{"compound": "tetragonal TaVCu6Zn4", "space_group": "I4/mmm", "system": "+2.4% shear strain between [110] and [001]", "method": "PBEsol", "calculated band gap [eV]": 0.00}
{"compound": "orthorhombic VW3N4", "space_group": "Amm2", "method": "HSE06", "calculated band gap [eV]": 0.00}